Simulation summary

Formula, Symmetry, measured, Method, Calculated band gap [eV]
triclinic Pb16Zr12Ti3OsO48, P1, -, HSE, 1.77
tetragonal Ti2CuSb3, P-4m2, -, r²SCAN, 0.00
rhombohedral MgSnO3, R3c, "MgSnO3 (phase not stated): optical gap = 3.38 eV (film, direct allowed, spray-deposited from 1:1 Mg:Sn solution, annealed at 500 C, Tauc plot)", TASK, 4.10
half-Heusler ThRhSb, -, -, HSE, 1.18